Relaxed structures from a DFT study of Mg on Al's site next to Zr on Al's site in Al2O3 (R-3c)

They can include metastable forms and reference structures, such as a clean host or a free molecule. Learned potentials proposed many of the starting structures, and made any amorphous part.

A periodic cell (Al74MgO114Zr, charge +1, net moment 1 μB), relaxed in HSEsol:
190
Lattice="4.73 10.9236 -4.3021 7.0951 -9.5581 -4.3021 -11.8251 -1.3654 -4.3021" pbc="T T T"
O -0.726 -1.479 -11.833
O 1.642 0.113 -11.827
O -0.916 1.366 -11.831
Al -0.005 -0.001 -11.006
Al 0 -2.734 -10.52
Al -2.36 1.365 -10.521
Al 2.361 1.368 -10.523
O -1.643 -5.347 -9.675
O -3.814 -4.089 -9.664
O 0.921 -4.096 -9.679
O -1.637 -2.847 -9.68
O 3.089 -2.815 -9.651
O -3.986 -1.258 -9.686
O 0.706 -1.252 -9.694
O 5.448 -1.247 -9.665
O -1.449 -0.002 -9.684
O 3.283 -0.001 -9.681
O -3.998 1.251 -9.684
O 0.724 1.257 -9.677
O 5.457 1.259 -9.696
O -1.646 2.841 -9.688
O 3.085 2.847 -9.682
O -3.812 4.089 -9.677
O 0.919 4.098 -9.676
O -1.647 5.351 -9.672
Al 2.324 -1.342 -8.88
Al -0.011 2.737 -8.866
Al 4.726 2.733 -8.867
Al -4.734 -5.455 -8.823
Al 0.003 -5.466 -8.844
Al -2.359 -1.374 -8.844
Al 7.102 -1.354 -8.84
Al -4.72 2.719 -8.841
Al -2.366 6.831 -8.842
Al -4.731 -8.19 -8.352
Al -2.37 -4.1 -8.36
Al 2.364 -4.104 -8.362
Al -4.709 -0.002 -8.364
Al -0.021 -0.002 -8.38
Al 4.76 0.026 -8.397
Al 9.466 0.003 -8.371
Al -2.378 4.099 -8.369
Al 2.364 4.099 -8.382
Al -4.735 8.194 -8.364
O 1.628 -0.14 -7.556
O 4.016 1.474 -7.578
O -0.74 3.979 -7.551
O -0.921 -9.556 -7.529
O -3.088 -8.305 -7.527
O -5.456 -6.717 -7.513
O -0.724 -6.718 -7.529
O -3.284 -5.459 -7.518
O 1.447 -5.463 -7.527
O -5.455 -4.215 -7.513
O -0.729 -4.22 -7.532
O 3.999 -4.191 -7.515
O -3.079 -2.625 -7.523
O 1.624 -2.63 -7.541
O 6.349 -2.594 -7.513
O -5.597 -1.389 -7.529
O -0.919 -1.37 -7.535
O 8.541 -1.36 -7.531
O 3.832 -1.324 -7.472
O -3.083 -0.118 -7.53
O 6.379 -0.107 -7.533
O -5.434 1.479 -7.53
O -0.743 1.473 -7.549
O 8.747 1.477 -7.535
O -3.279 2.73 -7.528
O 1.453 2.742 -7.511
O 6.193 2.72 -7.539
O -5.424 3.989 -7.518
O 3.999 3.993 -7.506
O 8.738 3.98 -7.531
O -7.812 5.578 -7.524
O -3.092 5.583 -7.521
O 1.638 5.557 -7.493
O -5.641 6.828 -7.515
O -0.927 6.841 -7.527
O -3.093 8.087 -7.526
Al -7.094 -6.836 -6.69
Al -2.366 -6.826 -6.7
Al 2.365 -6.829 -6.696
Al -0.038 -2.751 -6.698
Al -4.713 -2.742 -6.686
Al 9.46 -2.711 -6.68
Al 2.362 1.329 -6.737
Al -7.062 1.352 -6.677
Al -2.386 1.355 -6.693
Al 7.127 1.35 -6.695
Al -4.723 5.469 -6.683
Al -0.05 5.47 -6.711
Al 4.759 5.49 -6.712
Al -2.365 9.567 -6.709
Al 4.744 -2.748 -6.637
Al -0.057 2.668 -6.261
Al 4.812 2.698 -6.264
Al 2.368 -9.552 -6.22
Al -4.737 -5.465 -6.205
Al 0.001 -5.467 -6.216
Al 4.718 -5.463 -6.208
Al 2.288 -1.484 -6.242
Al -7.083 -1.362 -6.203
Al -2.367 -1.363 -6.212
Al 7.103 -1.364 -6.205
Al -9.482 2.74 -6.163
Al -4.72 2.735 -6.207
Al -2.382 6.848 -6.212
Al 7.116 6.826 -6.21
Al 2.347 6.895 -6.248
O 3.23 -0.061 -5.591
O 3.091 -8.081 -5.379
O 0.914 -6.828 -5.375
O 5.641 -6.824 -5.374
O -1.643 -5.577 -5.374
O 3.084 -5.58 -5.377
O -8.728 -3.983 -5.378
O -4.007 -3.993 -5.365
O 0.72 -3.989 -5.383
O 5.45 -3.991 -5.361
O 3.274 -2.759 -5.379
O -6.175 -2.732 -5.377
O -1.455 -2.736 -5.389
O -8.739 -1.477 -5.384
O -4 -1.481 -5.37
O 0.705 -1.492 -5.385
O 5.475 -1.497 -5.355
O -6.358 0.11 -5.357
O -1.639 0.113 -5.382
O 0.931 1.335 -5.432
O 5.688 1.342 -5.391
O -8.536 1.362 -5.382
O -3.814 1.363 -5.378
O 3.21 2.44 -5.448
O -6.358 2.617 -5.369
O -1.66 2.612 -5.383
O -4.004 4.22 -5.371
O 0.541 4.194 -5.406
O 5.442 4.207 -5.372
O -1.486 5.494 -5.366
O 3.357 5.613 -5.399
O 0.717 6.703 -5.372
O 5.494 6.726 -5.367
O 3.087 8.322 -5.379
O 0.916 9.561 -5.383
O 7.803 -5.564 -5.34
Zr 2.373 4.048 -4.695
Al -2.362 -4.096 -4.553
Al 4.733 -8.194 -4.544
Al 2.356 -4.114 -4.534
Al -9.463 -0.003 -4.545
Al -4.723 0 -4.537
Al 0.005 0.001 -4.539
Al 4.81 -0.01 -4.502
Al -2.37 4.097 -4.539
Al 4.729 8.198 -4.54
Al 2.376 -6.835 -4.071
Al -4.734 -2.725 -4.067
Al -0.004 -2.725 -4.062
Al -7.09 1.364 -4.058
Al -2.361 1.367 -4.065
Al 4.728 -2.74 -4.038
Al -0.069 5.505 -4.033
Al 4.803 5.505 -4.038
Mg 2.352 1.32 -3.907
O 1.652 -5.363 -3.229
O -0.92 -4.089 -3.246
O 3.814 -4.104 -3.219
O 1.64 -2.868 -3.226
O -3.097 -2.839 -3.228
O -5.452 -1.255 -3.224
O -0.762 -1.268 -3.237
O 4.001 -1.254 -3.24
O 1.382 -0.13 -3.215
O -3.286 0.009 -3.229
O 4.131 1.222 -3.215
O -5.452 1.255 -3.221
O -0.715 1.26 -3.236
O -3.091 2.848 -3.229
O -0.937 4.11 -3.215
O 3.866 4.128 -3.19
O 1.592 5.406 -3.197
O 1.599 2.914 -3.135
Al 2.36 -1.393 -2.381
Al -2.372 -1.346 -2.395
Al -0.031 2.734 -2.358
Al 0.003 -0.023 -1.915
O 0.916 -1.378 -1.053
O -1.641 -0.106 -1.081
O 0.719 1.47 -1.073

A periodic cell (Al74MgO114Zr), relaxed in HSEsol:
190
Lattice="4.73 10.9236 -4.3021 7.0951 -9.5581 -4.3021 -11.8251 -1.3654 -4.3021" pbc="T T T"
O -0.727 -1.479 -11.826
O 1.64 0.113 -11.827
O -0.917 1.366 -11.828
Al -0.001 -0.002 -10.996
Al 0.005 -2.73 -10.511
Al -2.36 1.364 -10.519
Al 2.365 1.361 -10.518
O -1.647 -5.345 -9.668
O -3.817 -4.082 -9.66
O 0.914 -4.101 -9.677
O -1.637 -2.844 -9.676
O 3.076 -2.841 -9.683
O -3.989 -1.259 -9.687
O 0.722 -1.253 -9.683
O 5.459 -1.249 -9.686
O -1.446 -0.003 -9.684
O 3.283 -0.004 -9.69
O -3.997 1.25 -9.685
O 0.725 1.257 -9.679
O 5.458 1.252 -9.694
O -1.643 2.843 -9.691
O 3.086 2.844 -9.682
O -3.811 4.09 -9.681
O 0.918 4.097 -9.675
O -1.646 5.352 -9.679
Al -0.005 2.733 -8.86
Al 4.727 2.719 -8.865
Al -4.74 -5.451 -8.829
Al 0.002 -5.465 -8.838
Al -2.36 -1.368 -8.841
Al 2.363 -1.364 -8.845
Al 7.096 -1.352 -8.841
Al -4.719 2.717 -8.843
Al -2.367 6.832 -8.847
Al -4.73 -8.191 -8.352
Al -2.366 -4.097 -8.354
Al 2.36 -4.097 -8.36
Al -4.731 -0.014 -8.366
Al -0.001 -0.005 -8.372
Al 4.731 -0.011 -8.374
Al 9.465 0.003 -8.367
Al -2.377 4.098 -8.375
Al 2.367 4.089 -8.373
Al -4.736 8.193 -8.363
O 3.812 -1.386 -7.556
O -0.749 1.473 -7.556
O 4.022 1.47 -7.57
O -0.741 3.981 -7.554
O -0.92 -9.557 -7.527
O -3.088 -8.304 -7.524
O -5.456 -6.716 -7.516
O -0.724 -6.717 -7.526
O -3.283 -5.459 -7.518
O 1.446 -5.463 -7.525
O -5.456 -4.213 -7.52
O -0.724 -4.212 -7.525
O 3.997 -4.208 -7.522
O -3.08 -2.623 -7.522
O 1.635 -2.627 -7.529
O 6.35 -2.594 -7.518
O -5.612 -1.393 -7.536
O -0.918 -1.366 -7.533
O 8.54 -1.359 -7.53
O -3.091 -0.12 -7.532
O 1.636 -0.126 -7.545
O 6.376 -0.11 -7.535
O -5.436 1.482 -7.529
O 8.745 1.477 -7.534
O -3.28 2.73 -7.532
O 1.456 2.736 -7.505
O 6.199 2.723 -7.541
O -5.426 3.99 -7.52
O 4.012 3.997 -7.521
O 8.738 3.983 -7.533
O -7.816 5.578 -7.522
O -3.09 5.578 -7.53
O 1.639 5.556 -7.495
O -5.646 6.825 -7.517
O -0.927 6.837 -7.534
O -3.092 8.085 -7.53
Al -7.095 -6.831 -6.695
Al -2.366 -6.828 -6.694
Al 2.365 -6.828 -6.695
Al -4.722 -2.736 -6.694
Al -0.004 -2.733 -6.692
Al 4.714 -2.725 -6.681
Al 9.455 -2.707 -6.674
Al 2.383 1.307 -6.672
Al 7.121 1.349 -6.694
Al -7.066 1.353 -6.673
Al -2.388 1.352 -6.696
Al -4.722 5.469 -6.682
Al -0.05 5.471 -6.711
Al 4.759 5.49 -6.713
Al -2.363 9.563 -6.698
Al -0.062 2.673 -6.264
Al 4.814 2.705 -6.27
Al 2.364 -9.553 -6.217
Al -4.735 -5.464 -6.209
Al 0.001 -5.462 -6.212
Al 4.721 -5.455 -6.211
Al -7.082 -1.359 -6.222
Al -2.362 -1.366 -6.212
Al 2.362 -1.39 -6.219
Al 7.088 -1.362 -6.203
Al -9.48 2.736 -6.157
Al -4.724 2.732 -6.209
Al -2.387 6.847 -6.215
Al 7.114 6.83 -6.214
Al 2.349 6.889 -6.247
O 3.222 2.5 -5.46
O 3.092 -8.08 -5.379
O 0.915 -6.83 -5.376
O 5.639 -6.821 -5.372
O -1.643 -5.577 -5.373
O 3.085 -5.576 -5.377
O -8.733 -3.984 -5.375
O -4.005 -3.992 -5.368
O 0.722 -3.989 -5.377
O 5.451 -3.983 -5.373
O -6.174 -2.731 -5.377
O -1.452 -2.736 -5.387
O 3.279 -2.747 -5.379
O -8.739 -1.477 -5.38
O -4 -1.482 -5.371
O 0.714 -1.485 -5.385
O 5.453 -1.482 -5.372
O 3.123 0.038 -5.437
O -6.357 0.111 -5.351
O -1.643 0.114 -5.382
O 5.685 1.35 -5.393
O -8.536 1.367 -5.368
O -3.818 1.36 -5.379
O 0.889 1.376 -5.42
O -6.359 2.618 -5.366
O -1.672 2.615 -5.389
O -4.011 4.21 -5.373
O 0.532 4.205 -5.408
O 5.451 4.212 -5.376
O -1.492 5.495 -5.367
O 3.354 5.602 -5.399
O 0.718 6.705 -5.373
O 5.491 6.727 -5.367
O 3.085 8.32 -5.375
O 0.917 9.561 -5.382
O 7.802 -5.563 -5.34
Zr 2.352 4.042 -4.673
Al -2.359 -4.096 -4.553
Al 4.732 -8.192 -4.542
Al 2.361 -4.099 -4.54
Al -9.463 -0.005 -4.544
Al -4.725 -0.002 -4.536
Al 0.011 0.009 -4.539
Al 4.722 0.007 -4.547
Al -2.379 4.095 -4.541
Al 4.728 8.196 -4.534
Al 2.374 -6.83 -4.073
Al -4.736 -2.725 -4.071
Al -0.001 -2.715 -4.067
Al 4.726 -2.724 -4.058
Al -7.09 1.361 -4.055
Al -2.364 1.366 -4.067
Mg 2.374 1.263 -3.966
Al -0.076 5.506 -4.033
Al 4.798 5.502 -4.04
O 1.654 -5.358 -3.23
O -0.92 -4.086 -3.244
O 3.816 -4.099 -3.225
O 1.638 -2.864 -3.223
O -3.1 -2.842 -3.227
O -5.451 -1.255 -3.226
O -0.771 -1.27 -3.235
O 4 -1.258 -3.222
O 1.357 -0.119 -3.184
O -3.289 0.008 -3.228
O 4.132 1.24 -3.195
O -5.453 1.256 -3.218
O -0.73 1.261 -3.227
O -3.093 2.843 -3.228
O -0.935 4.104 -3.218
O 3.866 4.136 -3.179
O 1.582 5.408 -3.184
O 1.611 2.889 -3.128
Al 2.357 -1.384 -2.383
Al -2.376 -1.348 -2.393
Al -0.027 2.726 -2.361
Al -0.001 -0.024 -1.911
O -1.644 -0.108 -1.076
O 0.712 1.471 -1.062
O 0.911 -1.381 -1.045

A periodic cell (Al74MgO114Zr, charge -1, net moment 1 μB), relaxed in HSEsol:
190
Lattice="4.73 10.9236 -4.3021 7.0951 -9.5581 -4.3021 -11.8251 -1.3654 -4.3021" pbc="T T T"
O -0.726 -1.472 -11.826
O 1.642 0.113 -11.823
O -0.921 1.368 -11.822
Al -0.001 0 -10.994
Al 0.003 -2.729 -10.515
Al -2.36 1.366 -10.516
Al 2.365 1.363 -10.516
O -1.653 -5.347 -9.659
O -3.818 -4.08 -9.653
O 0.911 -4.102 -9.677
O -1.637 -2.843 -9.675
O 3.069 -2.84 -9.687
O -3.986 -1.261 -9.688
O 0.719 -1.252 -9.682
O 5.457 -1.246 -9.689
O -1.447 -0.001 -9.681
O 3.282 -0.008 -9.694
O -3.997 1.252 -9.683
O 0.724 1.258 -9.676
O 5.461 1.252 -9.698
O -1.643 2.842 -9.691
O 3.085 2.845 -9.681
O -3.806 4.089 -9.684
O 0.919 4.098 -9.673
O -1.647 5.356 -9.682
Al 4.726 2.716 -8.864
Al -4.738 -5.453 -8.829
Al -0.004 -5.469 -8.843
Al -2.359 -1.369 -8.842
Al 2.361 -1.364 -8.847
Al 7.098 -1.363 -8.842
Al -4.726 2.723 -8.84
Al -0.005 2.737 -8.845
Al -2.363 6.834 -8.845
Al -4.729 -8.189 -8.351
Al -2.366 -4.1 -8.357
Al 2.357 -4.098 -8.365
Al -4.73 -0.013 -8.366
Al -0.001 0.002 -8.367
Al 4.734 -0.016 -8.379
Al 9.466 0.001 -8.369
Al -2.378 4.099 -8.375
Al 2.368 4.094 -8.356
Al -4.736 8.195 -8.366
O 3.815 -1.392 -7.562
O 4.029 1.46 -7.59
O -0.749 3.984 -7.566
O -0.919 -9.558 -7.523
O -3.089 -8.305 -7.516
O -5.457 -6.716 -7.512
O -0.724 -6.717 -7.52
O -3.284 -5.457 -7.51
O 1.445 -5.463 -7.523
O -5.456 -4.212 -7.52
O -0.724 -4.211 -7.526
O 3.988 -4.209 -7.519
O -3.079 -2.622 -7.523
O 1.633 -2.627 -7.532
O 6.36 -2.607 -7.523
O -5.609 -1.393 -7.536
O -0.917 -1.364 -7.534
O 8.544 -1.359 -7.527
O -3.089 -0.118 -7.532
O 1.639 -0.128 -7.548
O 6.378 -0.116 -7.536
O -5.433 1.479 -7.526
O -0.747 1.477 -7.55
O 8.745 1.476 -7.532
O -3.282 2.731 -7.532
O 1.454 2.736 -7.507
O 6.203 2.72 -7.543
O -5.43 3.991 -7.526
O 4.019 4 -7.525
O 8.736 3.983 -7.531
O -7.811 5.591 -7.517
O -3.096 5.58 -7.537
O 1.64 5.573 -7.514
O -5.644 6.833 -7.514
O -0.926 6.833 -7.535
O -3.091 8.087 -7.531
O -7.922 2.79 -7.427
Al -7.093 -6.832 -6.693
Al -2.366 -6.827 -6.686
Al 2.363 -6.828 -6.694
Al -4.72 -2.737 -6.693
Al -0.006 -2.733 -6.694
Al 4.723 -2.73 -6.69
Al 9.457 -2.719 -6.677
Al 2.388 1.305 -6.669
Al 7.121 1.345 -6.693
Al -7.069 1.36 -6.671
Al -2.382 1.357 -6.694
Al -4.727 5.467 -6.689
Al -0.041 5.462 -6.701
Al 4.753 5.508 -6.704
Al -2.362 9.563 -6.699
Al 4.813 2.705 -6.272
Al 2.367 -9.556 -6.217
Al -4.733 -5.464 -6.207
Al 0 -5.462 -6.213
Al 4.72 -5.455 -6.213
Al -7.081 -1.357 -6.224
Al -2.363 -1.364 -6.213
Al 2.363 -1.396 -6.221
Al 7.091 -1.368 -6.208
Al -9.485 2.724 -6.185
Al -4.726 2.733 -6.21
Al -0.05 2.698 -6.235
Al -2.389 6.846 -6.216
Al 7.124 6.836 -6.216
Al 2.355 6.871 -6.234
O 3.241 2.443 -5.493
O 3.091 -8.081 -5.377
O 0.916 -6.832 -5.376
O 5.633 -6.821 -5.368
O -1.641 -5.577 -5.375
O 3.084 -5.578 -5.376
O -8.724 -3.976 -5.38
O -4.004 -3.988 -5.372
O 0.727 -3.987 -5.385
O 5.451 -3.983 -5.371
O 3.282 -2.752 -5.382
O -6.172 -2.728 -5.377
O -1.453 -2.733 -5.395
O -8.738 -1.474 -5.379
O -3.999 -1.481 -5.372
O 0.713 -1.486 -5.388
O 5.455 -1.482 -5.376
O 3.12 0.017 -5.434
O -1.645 0.111 -5.381
O 5.692 1.345 -5.396
O -8.532 1.365 -5.353
O -3.821 1.357 -5.379
O 0.882 1.363 -5.425
O -1.682 2.611 -5.387
O -4.012 4.211 -5.374
O 0.479 4.229 -5.42
O 5.457 4.209 -5.379
O -1.517 5.509 -5.364
O 3.414 5.678 -5.417
O 0.715 6.719 -5.379
O 5.528 6.747 -5.364
O 3.087 8.333 -5.379
O 0.915 9.562 -5.379
O 7.799 -5.563 -5.324
O -6.355 0.108 -5.349
O -6.346 2.613 -5.347
Zr 2.408 4.019 -4.676
Al 4.715 0.01 -4.55
Al 4.732 -8.192 -4.54
Al -2.355 -4.095 -4.547
Al 2.361 -4.099 -4.54
Al -9.466 -0.001 -4.544
Al -4.726 -0.004 -4.536
Al 0.013 0.013 -4.538
Al -2.375 4.102 -4.542
Al 4.732 8.191 -4.539
Al 2.371 -6.828 -4.071
Al -4.732 -2.73 -4.068
Al 0.002 -2.71 -4.073
Al 4.728 -2.723 -4.063
Al -7.092 1.361 -4.054
Al -2.367 1.366 -4.067
Al -0.044 5.477 -4.054
Al 4.768 5.495 -4.053
Mg 2.367 1.294 -3.966
O -0.909 -4.073 -3.269
O 1.654 -5.354 -3.231
O 3.819 -4.099 -3.226
O 1.646 -2.857 -3.232
O -3.097 -2.839 -3.227
O -5.449 -1.258 -3.227
O -0.768 -1.267 -3.237
O 4.005 -1.259 -3.222
O 1.359 -0.112 -3.184
O -3.289 0.005 -3.226
O 4.133 1.239 -3.194
O -5.453 1.252 -3.215
O -0.741 1.255 -3.222
O -3.1 2.841 -3.228
O -0.949 4.105 -3.211
O 1.587 5.404 -3.172
O 1.579 2.863 -3.083
Al -2.372 -1.354 -2.392
Al 2.358 -1.377 -2.387
Al -0.034 2.727 -2.361
Al -0.001 -0.02 -1.911
O -1.646 -0.104 -1.075
O 0.914 -1.378 -1.046
O 0.699 1.462 -1.04
